Simulation summary

According to r²SCAN, orthorhombic Zr3GeAs2 (space group Immm) has a mean ε2 over 800–2500 nm (interband only, no Drude term) of 11.
According to r²SCAN, rhombohedral YRh4In3 (space group R-3m) has a mean ε2 over 800–2500 nm (interband only, no Drude term) of 26.
According to r²SCAN, triclinic AuAsSe (space group P1) has a mean ε2 over 800–2500 nm (interband only, no Drude term) of 10.
According to r²SCAN, tetragonal Ta3Au4 (space group I4/mmm) has a mean ε2 over 800–2500 nm (interband only, no Drude term) of 36.